Simulation summary

Mn$_2$Ni$_4$AlSi [R-3m] by r2SCAN → D$_{calc}$ 7.12 g/cc, energy relative to the most stable decomposition products 34 meV/atom, atomization energy per atom 4.64 eV per atom, DOS(E$_F$) 0.54 per eV per atom
LaY6Pd3 [P63mc] by PBE → volume per atom 27.6 A^3/atom
CdSnSb$_2$ [Pmc2$_1$] by r²SCAN+rVV10 → modulus of elasticity in shear 19 GPa, elastic modulus 51 GPa
LuAlCl$_6$ [C2/c] by r²SCAN+rVV10 → volume per atom 30.1 A^3/atom
Y$_2$AlO$_3$Cl$_3$ [C2/m] by r²SCAN+D4 → calculated energy gap 4.25 eV
Ca$_4$NiO$_5$ [C2/m] by r²SCAN+U → volume per atom 12.8 A^3/atom
CoCrVO$_7$ [P-1] by r²SCAN+U → E$_{form}$ -1.67 eV per atom
LiLu2NbO6 [P21/c] by r2SCAN → total magnetic moment per atom 0.00 μ_B/atom
NaMgP [P6$_3$/mmc] by r2SCAN → D$_{calc}$ 2.05 g/cc, energy relative to the most stable decomposition products 133 meV/atom, atomization energy per atom 2.69 eV per atom
EuZr(BO$_3$)$_2$ [R-3] by r2SCAN → D$_{calc}$ 4.92 g/cc, energy relative to the most stable decomposition products 0 meV/atom, atomization energy per atom 6.87 eV per atom
RbTaSe$_3$ [R3m] by r²SCAN+rVV10 → total magnetic moment per atom 0.00 μ_B/atom
Al$_5$C$_3$N [P6$_3$mc], compare: mixture by PBE against the same mixture → formation energy from competing phases (GGA-PBE) 49 meV/atom
K$_2$Ba$_2$W$_3$O$_{12}$ [P1] by LDA → E$_{form}$ -2.67 eV per atom
ReOs$_6$ [P6$_3$/m] by r2SCAN → bulk modulus B 426 GPa
ZrNiGa [P6$_3$/mmc] by r2SCAN → bulk modulus B 143 GPa
TlYBr$_4$ [P2/c] by an optimally tuned hybrid (PBE-based) → tuned SR EXX fraction 43.5 %, spread of the Wannier function used for tuning 3.51 Å²